Computed values

We ran r²SCAN on the (001) surface of ScRh2Si2 [I4/mmm] (ending in half a plane of Sc over Si) and found that its specific surface energy is 1.67 J/m².
When substitutional N on the O site in LuBi₃O₆ [R3̄, no. 148] (18f site at (0.05, 0.2, 0.39), most favorable growth conditions for the defect) is calculated with r²SCAN with HSE06 band edges (remark: further charges may be stable), the energy of defect formation with the Fermi level at the gap centre is 2.55 eV.
We ran r²SCAN on an isolated Al impurity in Ru₇IrO₁₆ [Immm, no. 71] (remark: it replaces Ru; with a chemical potential of -1.38 eV for the replaced atom) and found that its enthalpy of solution from the pure element is -6.03 eV.
When Cu3Fe4V6O24 [P1] is calculated with r²SCAN+U, the E_above_hull is 0.0 meV per atom and the mass per unit volume is 3.99 g/cm³. Measurements on Cu3Fe4V6O24 (lyonsite, Pnma) find a density of 4.215 g/cm³ (single crystal, calculated from X-ray cell).
When substitutional N on the O site in 9R perovskite barium metasilicate (9e Wyckoff site, (x, y, z) = (0.5, 0, 0)) is calculated with r²SCAN with HSE06 band edges, the unpaired electron count at charge +1 is 2, the unpaired electron count at charge 0 is 1 and the unpaired electron count at charge -1 is 0.00.
We ran r²SCAN+U on the SrCr₂(P₂O₇)₂ (001) surface [P1̄, no. 2] (top layer a half-occupied layer of SrCr, then O) and found that its out-of-plane displacement of outer strontium atoms (positive away from the slab centre) is -0.45 Å and its out-of-plane displacement of outer chromium atoms (positive away from the slab centre) is -0.66 Å.
We ran HSE on tin monosulfide [Pnma, no. 62] and found that its theoretical monolayer bandgap Eg is 2.22 eV.
We ran r²SCAN with HSE06 band edges on interstitial H in forsterite (Mg2SiO4) [Pnma] (in the growth that favours it most) and found that its formation energy at the VBM for charge state +1 is -1.60 eV, its formation energy at the VBM for charge state 0 is 3.53 eV and its formation energy at the VBM for charge state -1 is 7.23 eV.
We ran r²SCAN on the Ca₂Cu₅Al₅ (001) surface [Pmmm, no. 47] (top layer CaCu, then Cu) and found that its vacuum work function is 2.97 eV.
When Ho on Cu's site in Cu2ZnGeSe2S2 [Pmn21] is calculated with r²SCAN with HSE06 band edges, the unpaired electron count excluding 4f shells at charge +2 is 0.00 and the unpaired electron count excluding 4f shells at charge +1 is 1.
When the Zn₈TeSe₇ (100) surface [F4̄3m, no. 216] (top layer a half-occupied layer of Zn, then 4 Se, from the bulk band edges) is calculated with r²SCAN, the ionization energy is 5.48 eV.
We ran r²SCAN with HSE06 band edges on a H interstitial defect in Ba₃W₂O₉ [R3̄c, no. 167] (at the chemical potential limit most favorable to the defect) and found that its energy of defect formation with the Fermi level at the gap centre is 0.42 eV.
We ran r²SCAN with HSE06 band edges on an O vacancy in orthorhombic-I zirconia [Pbca, no. 61] (Wyck. 8c, x/a = 0.13, y/b = 0.71, z/c = 0.37) (remark: further charges may be stable) and found that its zero-phonon transition energy for hole capture by the q = +1 defect is 3.65 eV, its relaxation energy for hole capture in charge state +1 is 1.06 eV, its mean energy of the phonons coupled to hole capture by a centre of charge +1 is 51 meV, its S (Huang–Rhys, lower bound) for h⁺ capture at q = +1 is 20.6, its classical activation energy for non-radiative capture of a hole by the defect with charge +1 is 1.58 eV and its emission peak energy for radiative hole capture in charge state +1 is 2.59 eV.
When a Hf–As defect pair (Hf_{Si}–As_{Si}) in quartz (silica) [P3₂21, no. 154] is calculated with HSE, the metastable (+1/0) CTL above the VBM is 4.32 eV and the metastable donor ionization energy (+1/0) is 3.46 eV.
When a Li interstitial defect in Be₂PN₃ [Cmc2₁, no. 36] is calculated with r²SCAN with HSE06 band edges (remark: further charges may be stable), the unpaired electron count at charge +1 is 0.00 and the unpaired electron count at charge 0 is 1.
When an O-on-F antisite defect in Ba₂ScO₃F [I4mm, no. 107] is calculated with r²SCAN with HSE06 band edges (remark: further charges may be stable), the 0–0 transition energy for electron capture starting from charge state 0 is 4.07 eV, the E_rel (e⁻ capture at q = 0) is 0.99 eV, the average phonon energy for electron capture in charge state 0 is 46 meV, the lower bound on the Huang–Rhys factor S for electron capture in charge state 0 is 21.6, the classical activation energy for non-radiative electron capture by a centre of charge 0 is 2.40 eV and the Eem (radiative e⁻ capture, initial charge 0) is 3.08 eV.